Crystal, Space group, System, Theory, Result
3C-SiC, F-43m, O on C's site next to O on C's site, HSE06 hybrid DFT, (4+/2+) defect level above the top of the valence band 0.72 eV; (4+/2+) defect level below the bottom of the conduction band 1.51 eV
trigonal Se, P3121, O on Se's site, r²SCAN+rVV10 with HSE06 band edges, acceptor ionization energy (0/1-) 1.02 eV; (0/1-) defect level below the bottom of the conduction band 0.55 eV; (1-/2-) defect level above the top of the valence band 1.27 eV; (1-/2-) defect level below the bottom of the conduction band 0.30 eV